When VSnS₂Se₂ (space group P3m1) (+0.8% biaxial strain in the (0001) plane) is calculated with r²SCAN+D3(BJ), the net magnetic moment μ is 0.2 μB per atom.

We ran PBE on NdFe2Sb2 (space group I4/mmm) and found that its net magnetic moment μ is 1.7 μB per atom.

When Co4InBi (space group P-6m2) is calculated with PBE, the net magnetic moment μ is 0.7 μB per atom.

When CoAgAl2 (space group P4/mmm) (-1% biaxial strain in the (001) plane) is calculated with r2SCAN, the net magnetic moment μ is 0.1 μB per atom.

We ran LDA on NiPd (space group Pm3̄m) and found that its net magnetic moment μ is 0.0 μB per atom.

We ran HSE06 on Eu2STe (space group P4/mmm) and found that its net magnetic moment μ is 3.5 μB per atom.

We ran r2SCAN on Li₂CuMn₃O₈ (space group R3̄m) and found that its net magnetic moment μ is 0.7 μB per atom.

We ran r2SCAN on InMnF4 (space group I4/mcm) and found that its net magnetic moment μ is 0.7 μB per atom.